r2SCAN+rVV10 predicts that the reaction O-ZnEt* + OH → O-Zn(OH)* + Et (ligand's substitution by a radical; following O-H* + ZnEt2 → O-ZnEt* + C2H6; the grafted Zn is bonded to one O and one OH of the surface) on hydroxylated wurtzite ZnO(0001) with 5.6×10¹⁴ cm⁻² bridging OH groups (1.08 nm² simulation cell) (remark: the polar slab has an unscreened field; the surface has already gained unpaired spins) has a ZPE correction to the adsorption energy of the unreacted adsorbed state of 0.12 eV. LAK on r2SCAN geometries predicts that an In atom (with a share of the trapped electrons; neighbours O at 2.09, 2.13, 2.21 and 2.22 Å; nearest metal In at 2.84 Å; 2.54 Å from the defect) at interstitial H (charge -1; as a hydroxyl; nearest metals Ga at 2.4 Å, In at 2.5 Å, In at 2.6 Å, Zn at 2.7 Å and In at 3.0 Å) in non-crystalline In–Ga–Zn oxide with [In]:[Ga]:[Zn] = 2:1:1 (remark: such values missed their lab check, which had only other elements; a learned potential made the glass; it may ionize in a larger cell; metals trap two of the electrons, and in HSE06 such forms are almost never as stable as charge +1) has a ¹¹⁵In NQCC (C_Q) of 212 MHz and an electric-field-gradient (EFG) asymmetry η of 0.72. ωB97X-D3(BJ) gives gaseous Nb(O)H3 (name: trihydridooxoniobium) a ZPE of 0.611 eV, a lowest harmonic vibrational frequency of 582 cm⁻¹ and an ω_max (harmonic) of 1878 cm⁻¹. r2SCAN+rVV10//rev-vdW-DF2 predicts that the reaction CCC* → C2* + C* on Si-terminated tetragonal MoSi2(112) (remark: not checked against measurements; the surface itself rearranges) has a ΔE_rxn (species adsorbed separately) of 1.32 eV. r2SCAN+rVV10 predicts that single Ti atom on suspended single-layer 1H-MoSe2 with one V_Se in the top face (remark: not checked against measurements; from below, a trap on the path costs more to leave) has a crossing barrier from the upper face to the lower face, with the landed adatom as initial state of 3.65 eV and an energy barrier for penetration through the sheet from below, measured from the landing site of 1.04 eV. ωB97M-V//r2SCAN+rVV10 predicts that the reaction O-H* + MoO2Cl2 → O-MoO2Cl* + HCl at a full inhibitor layer of trimethoxy(propyl)silane (bound by Si(nPr)(OMe)3 + H* → SiC5H13O2* + CH4O; 2.8 per nm²), less one molecule per cell, on a-SiO2 (4.1 OH/nm²) (1.45 nm² periodic slab model) (remark: not checked against measurements; one patch of a glass that a learned potential made; the slab has a lower form) has a transition-state level, with the zero of energy at the separated reactants of 0.05 eV, a surface reaction barrier starting from the adsorbed state of 0.91 eV, an E(adsorbed products) − E(separated reactants) of -0.69 eV and an overall reaction energy, separated reactants to separated products of -0.35 eV. CCSD(T)//PBE0-D3(BJ) gives the gas-phase reaction SbH2(iPr) → SbH + C3H8 (remark: not checked against measurements; the products need a change of spin) a H_TS − H_reactants at 298 K, single step of 170.7 kJ/mol. r2SCAN+rVV10 gives the reaction toluidine → C7H8N* + H* (by N-H scission; toluidine = p-toluidine) on clean ruthenium (0001) surface (1.01 nm² periodic slab model) a Bader charge of the reacting Ru atom at the transition state of 0.10 e, a Bader charge of the reacting N atom at the transition state of -1.12 e and a Bader charge of the reacting H atom at the transition state of 0.10 e. r2SCAN predicts that a Zn atom (bonded to 4 O; 3.63 Å from the defect) at an O vacancy (charge +2; the missing O was bonded to 2 In and 1 Zn; nearest metals In at 2.3 Å, Zn at 2.3 Å, In at 2.7 Å, Zn at 2.8 Å and Zn at 2.9 Å) in amorphous In-Zn mixed oxide with a molar In-to-Zn ratio of 1:3 (remark: not checked against measurements; a learned potential made the glass; without the cell's charged background, about 0.2 eV higher per unit of positive charge; with the core hole its sign may differ) has an initial-state Zn 1s core-level shift (CLS) from the mean Zn binding energy in the defect-free film of 0.04 eV and an initial-state ΔBE(Zn 1s) vs. the same atom without the defect of 0.28 eV. r2SCAN predicts that the substitutional-interstitial Ti-F pair (Ti on the Al site) in copper dialuminide (space group I4/mcm) (θ phase structure, 96-site supercell, 3.23 Å apart, sharing no host neighbours, F beside 2 Al) (remark: leaves out electrons at density maxima between the atoms) has a Bader charge on Ti of 1.12 e and a Bader charge on F of -1.02 e. PBEsol on HSE06 geometries gives N in an interstitial position (N_i) in HZO (space group Pc) (polar orthorhombic phase, Hf and Zr in alternate (001) planes, charge 0, spin 1/2, about C1 symmetry, nucleus: O with 2 Zr at 2.01 to 2.22 Å and 1 Hf at 2.14 Å, 2.53 Å from the atom with the most spin) (remark: the sign means little, as η is near 1) a ¹⁷O quadrupolar coupling constant C_Q of 1.28 MHz. HSE06 on r2SCAN geometries predicts that an O atom (neighbours In at 2.07 Å (which has 4 O), In at 2.13 Å (5 O), In at 2.16 Å (5 O); 2.73 Å from the defect) at an O vacancy holding two H (charge 0; as two H on metals; the missing O was bonded to 4 In; nearest metals In at 2.0 Å, In at 2.1 Å, In at 2.9 Å, In at 3.2 Å and In at 3.6 Å) in a-In2O3 (remark: such values missed their lab check; a learned potential made the glass; the structure isn't a minimum in HSE06) has a ¹⁷O quadrupole coupling C_Q (eQV_zz/h) of 5.79 MHz and an electric-field-gradient (EFG) asymmetry η of 0.39. PBEsol gives P42/nmc Hf0.5Zr0.5O2 containing 6.25 cation% Si and non-compensating O vacancies on 1.56% of the O sublattice (zero stress, one Hf15Zr15Si2O63 special quasirandom structure (SQS)) (remark: the same calculation in r2SCAN+rVV10 missed its lab check; the tetragonal cell is distorted, and is tetragonal only on average; the cell is held, and may deform if free) an average clamped static dielectric constant of 61.7, a smallest principal component of the clamped static dielectric tensor of 20.5, a middle eigenvalue of the static dielectric tensor at fixed strain of 47.7 and a maximum principal static dielectric constant, strain-clamped of 117.0. r2SCAN+rVV10 predicts that the etch step PF3(g) → F (on 1 Ti) + PF2 (on 1 O and 1 Ti) (PF3 breaking its P-F bond) on clean anatase TiO2(101) surface (lateral cell size: 1.16 nm²) has a ZPE correction to the activation energy from the adsorbed state of -0.01 eV, a transition-state ZPVE relative to that of the separated reactants of 0.00 eV, a zero-point energy correction to the adsorption energy prior to reaction of 0.01 eV and a zero-point energy difference, product minus isolated reactants of 0.02 eV. r2SCAN-D4//ωB97X-D3(BJ) gives the gas-phase dissociative ionization e⁻ + Te(NH2)(NEtMe) → Te(NH2) + NEtMe⁺ (rearranged) + 2 e⁻ (remark: not checked against measurements) a 0 K thermochemical limit for the reaction of 6.96 eV. rev-vdW-DF2//r2SCAN+rVV10 gives the reaction RuO4 → RuO3* + O* at a full inhibitor layer of trimethoxy(propyl)silane (bound by Si(nPr)(OMe)3 → SiC5H13O2* + CH3O*; 1.7 per nm²), less one molecule per cell, on bare TiN(100) (1.78 nm² cell) (remark: not checked against measurements; its electronic state is in doubt; other bonds change too) an E(adsorbed products) − E(separated reactants) of -7.74 eV.